According to HSE06, Mn4Ho8Ba5O21 (I4/m, #87) (remark: 4f levels left out) has a calculated bandgap energy of 3.34 eV.